Computed values

[transition-state theory on HSE06-D3(BJ)//r²SCAN+rVV10] methylated a-SiO₂ representing SiOCH, with surface densities of 2.8 nm⁻² for Si-CH₃ and 1.4 nm⁻² for OH, reaction O-H* + RuCpEt(CO)2 → O-Ru(C5H5)(CO)2* + C2H6 (RuCpEt(CO)2 = dicarbonyl(cyclopentadienyl)(ethyl)ruthenium), supercell area 1.45 nm², p_gas = 10 Pa (remark: r2SCAN+rVV10 missed its lab check on sticking probabilities; a lower path may exist; one patch of a glass that a learned potential made; the slab may have a lower form; with estimated vibrations): log10 of the rate constant from the adsorbed state in s⁻¹ at 250 °C = -1.9